Simulation summary

triclinic RbSbS2(010) (P-1) (d_slab = 9.2 Å) was studied in r2SCAN meta-GGA, where its CBM depth below vacuum equals 3.0 eV.
tetragonal Sr2MnO3Cl(100) (P4/nmm) (d_slab = 3.9 Å) was studied in r2SCAN meta-GGA, where its CBM depth below vacuum equals 4.0 eV.
Within r2SCAN meta-GGA, the (010) surface of RhAsS (Pca21) (11.5 Å film) is found to have a CBM depth below vacuum of 4.6 eV.
Within HSE06 hybrid DFT, tetragonal In2AlNAs2(100) (I-4m2) (d_slab = 4.0 Å) is found to have a CBM depth below vacuum of 3.9 eV.
tetragonal Ag2CdI4(101) (I-42m) (d_slab = 22.7 Å) was studied in DFT-LDA, where its CBM depth below vacuum equals 4.4 eV.
Within r2SCAN meta-GGA, the (11-20) surface plane of rhombohedral MgAgCl3 (magnesium silver chloride) (R-3) (d_slab = 9.7 Å) is found to have a CBM depth below vacuum of 3.8 eV.
Within HSE12s, the (11-20) surface plane of hexagonal Ca2AgAuAs2 (calcium silver gold arsenide) (P-6m2) (d_slab = 4.4 Å) (remark: doubtful: this k-mesh is coarse for a metal) is found to have a CBM depth below vacuum of 3.2 eV.
Within HISS, a nanosheet of rhombohedral LaH2Cl (R-3m) (layer count 3) is found to have a CBM depth below vacuum of 3.4 eV.
monoclinic Cd6SSe4Te(100) (C2) (d_slab = 19.4 Å) was studied in DFT (PBEsol), where its CBM depth below vacuum equals 4.6 eV.
Within r2SCAN meta-GGA, the (010) surface plane of orthorhombic Cu2O3 (copper oxide) (Fdd2) (d_slab = 11.9 Å) is found to have a CBM depth below vacuum of 6.8 eV.
Ti substituting for In in a sheet of InSbSe3 (1 in 4) was studied in r2SCAN meta-GGA (remark: doubtful), where its CBM depth below vacuum equals 4.9 eV.
A sheet of ScOI (C2/m) (2 layers) was studied in r²SCAN+D3(BJ), where its CBM depth below vacuum equals 3.7 eV.
As substituting for S in a sheet of Ga2SeS (1 in 8) was studied in sX-LDA (remark: doubtful), where its CBM depth below vacuum equals 5.5 eV.
Within vdW-DF-C09, the (110) surface plane of monoclinic LiBaGaP2 (lithium barium gallium phosphide) (C2/m) (d_slab = 7.6 Å) is found to have a CBM depth below vacuum of 2.8 eV.
A sheet of GaCl (C2/m) (3 layers) was studied in HSE06+D3, where its CBM depth below vacuum equals 3.7 eV.
Within r2SCAN meta-GGA, orthorhombic ZnSi2O5(001) (Cmcm) (d_slab = 9.7 Å) is found to have a CBM depth below vacuum of 3.9 eV.